Calculated properties

Within GGA-PBEsol, LaTeCl (#129) is found to have a CBM effective mass of 0.40 m₀.

Within GGA-PBE, Y₃Al₅N₈ (#8) is found to have a CBM effective mass of 0.29 m₀.